Q: What does r2SCAN give for the Sc$_\text{Ti}$ defect (site 2 of 2) in CrTi$_{3}$C$_{4}$ (R-3m) (1 of 12 replaced) (remark: doubtful)?
A: The energy of substitution is 1.16 eV.

Task: estimate the PBEsol result for a ZnHf$_{2}$C(11-20) slab (R-3m) (8.1 Å slab).
Answer: electronic density of states near the Fermi level (within about 0.2 eV) 0.688 states/eV per atom

Q: What does HSE06 give for a BiNa$_{2}$Cs(10-10) slab (P-3m1) (9.7 Å slab)?
A: The theoretical minimum direct energy gap is 0.158 eV.

Task: estimate the r2SCAN+rVV10 result for a PdMgSrSi$_{2}$(1 0 0) slab (I-4m2) (4.2 Å slab).
Answer: WF 2.77 eV

Task: estimate the r2SCAN result for a ZrSc$_{2}$O(1 0 0) slab (Cmmm) (4.8 Å slab).
Answer: electronic density of states near the Fermi level (within about 0.2 eV) 1.134 states/eV per atom

Task: estimate the PBEsol result for a TaFr$_{2}$OCl$_{5}$(1 0 0) slab (I4mm) (14.2 Å slab).
Answer: E$_{vac}$ − E$_{CBM}$ 4.02 eV

Q: What does r2SCAN give for IrSc$_{6}$O$_{12}$ (R-3)?
A: The largest local magnetic moment (spin contribution) is 1.368 Bohr magnetons.

Task: estimate the HSE06 result for the (010) surface of Na3H2I (Immm) (9.4 Å film).
Answer: distance between the top and bottom atomic planes of the slab 7.404 Å and shortest interatomic distance d$_{min}$ 2.212 Å

Q: What does PBEsol give for the (10-10) surface of KBiS$_{2}$ (potassium bismuth disulfide) (P-3m1) (7.0 Å slab)?
A: The surface energy is 0.31 J m⁻².

Task: estimate the PBEsol result for a neutral Cu vacancy (site 3 of 3) in RuCu3Al8 (C222) (36-atom cell, from the pure elements).
Answer: E$_{form}$ 1.31 eV

Task: estimate the PBEsol+DMFT result for the V$_\text{O}^{0}$ defect (next to 1 Al and 1 Mo) in MoAl$_{2}$Sr$_{3}$O$_{9}$ (P-3m1) (45-atom supercell).
Answer: maximum long-time d-shell magnetic moment in the paramagnetic phase 0.807 Bohr magnetons and largest unscreened (instantaneous) d-shell local moment 1.649 Bohr magnetons

Q: What does HSE06 give for a Pt$_{2}$SrGe(11-20) slab (P6$_{3}$/mmc) (10.8 Å slab)?
A: The WF is 3.82 eV.

Q: What does r2SCAN give for Ba7CaPb16 (Pm)?
A: The volume is 37.7 Å3/atom.

Task: estimate the r2SCAN result for Al$_{2}$RhRu$_{2}$Ti (P4mm).
Answer: lattice parameter a 3.028 Å, c 8.967 Å, theoretical density 8.220 g/cm3, mean nearest-neighbour distance 2.585 Å and mean nearest-neighbour (NN) distance of titanium for a coordination number of 14 2.801 Å

Task: estimate the MACE-MPA-0 (machine-learned potential) result for Rh$_{2}$FeS$_{4}$ (Fd-3m).
Answer: enthalpy of formation -0.42 eV per atom

Task: estimate the PET-OMat-S (machine-learned potential) result for Co$_{3}$TaTi$_{2}$ (Imma).
Answer: lowest zone-centre optic mode frequency (negative when imaginary) -68.32 cm-1

Q: What does PET-MAD-S 1.6 (machine-learned potential) give for the Ir$_\text{i}^{0}$ defect in Ir$_{2}$Ca$_{3}$Si$_{4}$ (C2/m) (27-atom supercell, referenced to the pure elements)?
A: The E$_{form}$ is 1.39 eV.

Task: estimate the LDA+U result for the Vac$_\text{Cr}^{0}$ defect (next to 9 Cr and 5 V) in Cr$_{5}$V$_{3}$ (P4/mmm) (32-atom supercell).
Answer: electronic density of states near the Fermi level (within about 0.4 eV) 0.852 states/eV per atom

Q: What does r2SCAN give for Al substituting for Ni (site 2 of 3) in MnFe5PdNi3 (P4mm) (16.7% Al)?
A: The lattice parameter a is 2.595 Å, the c is 18.20 Å, the average bond length at the dopant site (12 nearest neighbors) is 2.598 Å and the atomic volume change ΔΩ/Ω$_{0}$ is 1.054 %.

Task: estimate the HSEsol result for a free-standing 2D crystal of Mo$_{2}$WNb$_{2}$S$_{10}$ (Cm) (1-layer).
Answer: WF 6.18 eV

Q: What does PBEsol give for the Zn$_\text{i}^{0}$ defect in Zn$_{2}$ScLa (P4/mmm) (32-atom supercell, referenced to the pure elements)?
A: The E$_{form}$ is 1.54 eV.

Q: What does WC give for an InIr$_{4}$Sc$_{5}$(1 0 1) slab (P4/mmm) (9.2 Å slab)?
A: The WF is 3.57 eV.

Task: estimate the PET-MAD-S 1.6+D3(BJ) (machine-learned potential) result for Zn$_{2}$Cd$_{3}$S$_{2}$Te$_{3}$ (R3m) (remark: without LO-TO splitting).
Answer: highest Γ-point phonon frequency 314 cm-1

Task: estimate the PBEsol result for a GaRhSr(1 0 1) slab (P4/nmm) (7.5 Å slab).
Answer: surface energy 1.02 J m⁻²